Simulation summary

At the DFT (r2SCAN) level, a neutral Si vacancy (site 3 of 11) in GeSi15 (space group Amm2) (32-atom cell) shows a mean radial displacement of the defect's first coordination shell (positive outward) of -0.028 Å and a maximum host-atom displacement of 0.075 Å. At the DFT (r2SCAN) level, a Pd_{Ni} center (site 1 of 3) in TaNi₇ (space group P6̄m2) (1 in 21) shows an average DOS within approximately ±0.4 eV of the Fermi level of 1.370 states/eV per atom. According to hybrid DFT (HSE06), the (110) surface of Ta5VMo4 (space group P4/mmm) (9.0 Å film) (remark: doubtful: it includes the strain energy of another functional's geometry) has a surface formation energy of 2.83 J/m². At the hybrid DFT (HSE06) level, a slab cut parallel to the (112̄0) plane of K₂CuCoH₆ (about 11 Å thick (on the ordered crystal's own axes), with Cl for the outermost H) shows a CBM depth below vacuum of 4.37 eV. According to N12, Heusler Co2MnGa (space group Fm-3m) has an average DOS within approximately ±0.4 eV of the Fermi level of 0.683 states/eV per atom, a spin polarization P close to the Fermi level of 61.82 % and a highest spin moment of any atom of 2.609 Bohr magnetons. Experiment gives it an ordered moment of 3 μB (L21, for Mn). At the DFT (PBEsol) level, TaSi (space group P2₁3) shows an average DOS within approximately ±0.2 eV of the Fermi level of 0.330 states/eV per atom. At the DFT (r2SCAN) level, Tl₃In₂I₅ (space group C2/m) shows a theoretical widest DOS gap near the Fermi level EF of 1.935 eV and a theoretical occupied-unoccupied gap of 1.935 eV. At the PBEsol+DMFT level, a S_{Se} center (site 2 of 2) in NaCrSe₂ (space group R3m) (1 in 14) shows a largest paramagnetic-state d-shell local moment at long times of 3.271 Bohr magnetons and a largest instantaneous d-electron local moment of 3.463 Bohr magnetons. According to r2SCAN+SOC, a Ge_{In} center in La₃Ir₈In (space group R3m) (1 in 4) (remark: doubtful: it includes the strain energy of another functional's geometry) has a substitutional energy of 0.54 eV. According to hybrid DFT (HSE06), the (010) surface of PdNi2P (space group Cmcm) (8.3 Å film) has an E_vac − EF of 4.72 eV. At the r2SCAN+D3(BJ)-ATM level, a double perovskite Ca₂ScOsO₆(010) slab (5.6 Å film) (remark: not the ground state) shows a CBM depth below vacuum of 3.45 eV. At the DFT (r2SCAN) level, RbK₂Bi (space group P6̄m2) shows a CBM effective mass of 0.10 m₀. At the hybrid DFT (HSE06) level, a Ga₂AlAsTe₃(010) slab (space group Cm) (8.2 Å film) shows a theoretical energy gap of 1.84 eV. At the hybrid DFT (HSE06) level, a Ti₂RuAl₃(101̄0) slab (space group P6₃/mmc) (4.4 Å film) (remark: doubtful: it includes the strain energy of another functional's geometry) shows a surface formation energy of 1.75 J/m². According to MS0, a PtPd₄Bi(010) slab (space group C2/m) (8.5 Å film) (remark: doubtful: it includes the strain energy of another functional's geometry) has a surface formation energy of 1.50 J/m². At the PET-OMat-S (machine-learned potential) level, V₄Cr₂Mn₃ (space group P3̄m1) shows a lowest q = 0 optical phonon frequency ν_opt (minus sign if imaginary) of 179.8 1/cm.